Simulation summary

r2SCAN meta-GGA predicts that monoclinic KV2AsO8 (C2/m, no. 12) has a distance to the next valence band of 0.31 eV.
r2SCAN meta-GGA predicts that triclinic BiZr3F15 (P-1, no. 2) has a distance to the next valence band of 0.01 eV.
r2SCAN meta-GGA predicts that tetragonal CsNdF4 (P4/mmm, no. 123) has a distance to the next valence band of 0.13 eV.
r2SCAN meta-GGA predicts that cubic double perovskite Sr2AlSbO6 has a distance to the next valence band of 0.00 eV.
r2SCAN+rVV10 predicts that monoclinic C12H17N3O2S (Pc, no. 7) has a distance to the next valence band of 0.00 eV.
r2SCAN+U predicts that 2H-SrNiO3 has a distance to the next valence band of 0.26 eV.
r2SCAN+rVV10 gives monoclinic Rb2TbBiSe4 (P2/m, no. 10) a distance to the next valence band of 0.28 eV.
r2SCAN+rVV10 predicts that monoclinic C8H20N10Ni (P2_1/c, no. 14) has a distance to the next valence band of 0.00 eV.
r2SCAN+rVV10 gives hexagonal WMo2Te4Se2 (P-6m2, no. 187) a distance to the next valence band of 0.03 eV.
r2SCAN meta-GGA predicts that BaBiTaO6 (P-31c) has a distance to the next valence band of 0.00 eV.
r2SCAN+rVV10 gives triclinic C9H13ClN2O5 (P-1, no. 2) a distance to the next valence band of 0.00 eV.
r2SCAN+rVV10 gives monoclinic BaSn2S3 (P2_1/m, no. 11) a distance to the next valence band of 0.27 eV.
r2SCAN+rVV10 predicts that Cs2AgNbSe4 (Fddd) has a distance to the next valence band of 0.00 eV.
r2SCAN meta-GGA gives monoclinic Pm2(CN2)S2 (C2/m, no. 12) a distance to the next valence band of 0.11 eV.
r2SCAN+rVV10 gives rhombohedral C2H3O3PPb (R-3, no. 148) a distance to the next valence band of 0.01 eV.
r2SCAN+rVV10 predicts that CsScTeSe (R3m) has a distance to the next valence band of 0.00 eV.
r2SCAN meta-GGA predicts that RbKCl2F8 (I-4) has a distance to the next valence band of 0.39 eV.
r2SCAN meta-GGA gives ordered inverse spinel Zn2SnO4 (P4_122, no. 91) a distance to the next valence band of 0.00 eV.
r2SCAN+rVV10 gives C10H10F4N3NbO (Cc) a distance to the next valence band of 0.00 eV.
r2SCAN+rVV10 gives RbNa2As (Pmmn) a distance to the next valence band of 0.00 eV.
r2SCAN meta-GGA predicts that K3Nd2ErO6 (C2/m) has a distance to the next valence band of 0.00 eV.
r2SCAN+rVV10 gives orthorhombic RaPb2S3 (Immm, no. 71) a distance to the next valence band of 0.64 eV.
r2SCAN meta-GGA predicts that LiGaH4 (Cmcm) has a distance to the next valence band of 0.12 eV.
r2SCAN meta-GGA predicts that hexagonal YAgO2 (P6_3/mmc, no. 194) has a distance to the next valence band of 0.00 eV.